First-principles data

When XeF2 adsorbed on single-layer WSe2 without a substrate (molecular adsorption, coverage 0.66 nm⁻²) is calculated with r2SCAN+rVV10, the sum of the net atomic Bader charges over the adsorbate is -0.03 e and the adsorption-induced vacuum level shift is 0.00 eV.
We ran rev-vdW-DF2 on chain-C6 adsorbed on Al/Sc-terminated Al3Sc(111) (chain-C6: a chain of bare carbon atoms) and found that its Bader net charge Q_ads is -3.95 e, its ΔΦ upon adsorption (1 adsorbate per 1.16 nm²) is 0.27 eV and its maximum harmonic vibrational wavenumber of the adsorbate is 1873 1/cm.